* LiCaGaF6 (P-31c): r2SCAN single-axis rms displacement u$_{rms}$ (Li, 298 K) 0.122 Å, single-axis rms displacement u$_{rms}$ (Ca, 298 K) 0.090 Å, single-axis rms displacement u$_{rms}$ (Ga, 298 K) 0.083 Å, single-axis rms displacement u$_{rms}$ (F, 298 K) 0.112 Å
* CaO$_{6}$Ta$_{2}$ (C2/m): r2SCAN single-axis rms displacement u$_{rms}$ (Ca, 298 K) 0.089 Å, single-axis rms displacement u$_{rms}$ (Ta, 298 K) 0.062 Å, single-axis rms displacement u$_{rms}$ (O, 298 K) 0.088 Å
* B$_{6}$O$_{18}$Sr$_{7}$Zr (R$\bar{3}$): r2SCAN single-axis rms displacement u$_{rms}$ (Sr, 298 K) 0.096 Å, single-axis rms displacement u$_{rms}$ (Zr, 298 K) 0.070 Å, single-axis rms displacement u$_{rms}$ (B, 298 K) 0.086 Å, single-axis rms displacement u$_{rms}$ (O, 298 K) 0.109 Å
* Cu$_{2}$PrSi$_{2}$ (I4/mmm): r2SCAN single-axis rms displacement u$_{rms}$ (Pr, 298 K) 0.067 Å, single-axis rms displacement u$_{rms}$ (Cu, 298 K) 0.086 Å, single-axis rms displacement u$_{rms}$ (Si, 298 K) 0.074 Å
* CoMg$_{14}$O$_{16}$V (Pmmm): r²SCAN+U single-axis rms displacement u$_{rms}$ (Mg, 298 K) 0.064 Å, single-axis rms displacement u$_{rms}$ (Co, 298 K) 0.060 Å, single-axis rms displacement u$_{rms}$ (V, 298 K) 0.053 Å, single-axis rms displacement u$_{rms}$ (O, 298 K) 0.063 Å
* O$_{12}$Pr$_{3}$Sb$_{5}$ (I$\bar{4}$3m): r2SCAN single-axis rms displacement u$_{rms}$ (Pr, 298 K) 0.081 Å, single-axis rms displacement u$_{rms}$ (Sb, 298 K) 0.083 Å, single-axis rms displacement u$_{rms}$ (O, 298 K) 0.097 Å
* AlInMnS$_{4}$ (I$\bar{4}$): r2SCAN single-axis rms displacement u$_{rms}$ (Mn, 298 K) 0.115 Å, single-axis rms displacement u$_{rms}$ (In, 298 K) 0.109 Å, single-axis rms displacement u$_{rms}$ (Al, 298 K) 0.099 Å, single-axis rms displacement u$_{rms}$ (S, 298 K) 0.107 Å
* AgCu$_{4}$Yb (F$\bar{4}$3m): r2SCAN single-axis rms displacement u$_{rms}$ (Yb, 298 K) 0.082 Å, single-axis rms displacement u$_{rms}$ (Cu, 298 K) 0.086 Å, single-axis rms displacement u$_{rms}$ (Ag, 298 K) 0.098 Å
* Mg2PdO4 (Cmmm): r2SCAN single-axis rms displacement u$_{rms}$ (Mg, 298 K) 0.075 Å, single-axis rms displacement u$_{rms}$ (Pd, 298 K) 0.053 Å, single-axis rms displacement u$_{rms}$ (O, 298 K) 0.070 Å
* BaCa(CO3)2 (P21/m): r2SCAN single-axis rms displacement u$_{rms}$ (Ba, 298 K) 0.099 Å, single-axis rms displacement u$_{rms}$ (Ca, 298 K) 0.087 Å, single-axis rms displacement u$_{rms}$ (C, 298 K) 0.093 Å, single-axis rms displacement u$_{rms}$ (O, 298 K) 0.121 Å
* CuLiO (I4/mmm): r2SCAN single-axis rms displacement u$_{rms}$ (Li, 298 K) 0.110 Å, single-axis rms displacement u$_{rms}$ (Cu, 298 K) 0.099 Å, single-axis rms displacement u$_{rms}$ (O, 298 K) 0.086 Å
* F$_{8}$HfV$_{2}$ (C2/m): r²SCAN+U single-axis rms displacement u$_{rms}$ (Hf, 298 K) 0.088 Å, single-axis rms displacement u$_{rms}$ (V, 298 K) 0.085 Å, single-axis rms displacement u$_{rms}$ (F, 298 K) 0.119 Å
* Y3O2F5 (Pnma): r2SCAN single-axis rms displacement u$_{rms}$ (Y, 298 K) 0.067 Å, single-axis rms displacement u$_{rms}$ (O, 298 K) 0.074 Å, single-axis rms displacement u$_{rms}$ (F, 298 K) 0.106 Å
* Ga$_{2}$Se$_{4}$Sr (Cccm): r²SCAN+rVV10 single-axis rms displacement u$_{rms}$ (Sr, 298 K) 0.118 Å, single-axis rms displacement u$_{rms}$ (Ga, 298 K) 0.105 Å, single-axis rms displacement u$_{rms}$ (Se, 298 K) 0.105 Å
* LiZnPO4·H2O (Pna21): r2SCAN single-axis rms displacement u$_{rms}$ (Li, 298 K) 0.133 Å, single-axis rms displacement u$_{rms}$ (Zn, 298 K) 0.112 Å, single-axis rms displacement u$_{rms}$ (H, 298 K) 0.273 Å, single-axis rms displacement u$_{rms}$ (P, 298 K) 0.099 Å, single-axis rms displacement u$_{rms}$ (O, 298 K) 0.138 Å
* MgHgSi2As4 (I-4): r2SCAN single-axis rms displacement u$_{rms}$ (Mg, 298 K) 0.119 Å, single-axis rms displacement u$_{rms}$ (Hg, 298 K) 0.141 Å, single-axis rms displacement u$_{rms}$ (Si, 298 K) 0.091 Å, single-axis rms displacement u$_{rms}$ (As, 298 K) 0.098 Å
* B1 MgS: r2SCAN single-axis rms displacement u$_{rms}$ (Mg, 298 K) 0.094 Å, single-axis rms displacement u$_{rms}$ (S, 298 K) 0.080 Å
* GdFeO3-type O$_{3}$VY: r²SCAN+U single-axis rms displacement u$_{rms}$ (Y, 298 K) 0.066 Å, single-axis rms displacement u$_{rms}$ (V, 298 K) 0.056 Å, single-axis rms displacement u$_{rms}$ (O, 298 K) 0.072 Å
* EuF$_{6}$K$_{2}$ (Immm): r2SCAN single-axis rms displacement u$_{rms}$ (K, 298 K) 0.120 Å, single-axis rms displacement u$_{rms}$ (Eu, 298 K) 0.088 Å, single-axis rms displacement u$_{rms}$ (F, 298 K) 0.124 Å
* K2Te3 (Pnma): r²SCAN+rVV10 single-axis rms displacement u$_{rms}$ (K, 298 K) 0.178 Å, single-axis rms displacement u$_{rms}$ (Te, 298 K) 0.150 Å
* F$_{6}$K$_{2}$Pd (P$\bar{3}$m1): r2SCAN single-axis rms displacement u$_{rms}$ (K, 298 K) 0.138 Å, single-axis rms displacement u$_{rms}$ (Pd, 298 K) 0.103 Å, single-axis rms displacement u$_{rms}$ (F, 298 K) 0.142 Å
* Ag$_{3}$CsEr$_{2}$Te$_{5}$ (Cmcm): r²SCAN+rVV10 single-axis rms displacement u$_{rms}$ (Cs, 298 K) 0.140 Å, single-axis rms displacement u$_{rms}$ (Ag, 298 K) 0.152 Å, single-axis rms displacement u$_{rms}$ (Er, 298 K) 0.113 Å, single-axis rms displacement u$_{rms}$ (Te, 298 K) 0.112 Å
* Ho6RhBi2 (P-62m): r²SCAN+rVV10 single-axis rms displacement u$_{rms}$ (Ho, 298 K) 0.098 Å, single-axis rms displacement u$_{rms}$ (Rh, 298 K) 0.149 Å, single-axis rms displacement u$_{rms}$ (Bi, 298 K) 0.087 Å
* Cu$_{2}$MgSe$_{4}$Sn (I$\bar{4}$2m): r2SCAN single-axis rms displacement u$_{rms}$ (Cu, 298 K) 0.143 Å, single-axis rms displacement u$_{rms}$ (Mg, 298 K) 0.123 Å, single-axis rms displacement u$_{rms}$ (Sn, 298 K) 0.104 Å, single-axis rms displacement u$_{rms}$ (Se, 298 K) 0.110 Å